First-principles data

AlB3N4, isolated sheet
functional: SevenNet-l3i5 (machine-learned potential)
remark: doubtful: the cell and its end members may not have kept one structure
energy of mixing from BN and AlN as such sheets: 211.4 meV/atom

AlBN2, isolated sheet
functional: GGA-PBEsol
remark: doubtful: it includes the strain energy of another functional's geometry
energy of mixing from BN and AlN as such sheets: 284.8 meV/atom

Al3BN4, isolated sheet
functional: MS2
remark: doubtful: it includes the strain energy of another functional's geometry
energy of mixing from BN and AlN as such sheets: 204.0 meV/atom